Calculations on the gas-phase reaction W(CO)5(SMe2) → W(CO)4(SMe2) + CO with ωB97M(2)//PBE0-D3(BJ) (remark: this method missed its lab check) yield a reaction enthalpy for bond cleavage at 298 K of 180.0 kJ mol⁻¹.